r²SCAN gives Hf9Re4Co in P63/mmc an exothermicity of the F₂ uptake reaction of 10.06 eV per molecule and a F₂ mass uptake (step 1) of 17.3 %.

r²SCAN gives Hf₉Os₄Si in P6₃/mmc (remark: the crystal is unstable) an exothermicity of the F₂ uptake reaction of 10.52 eV per molecule.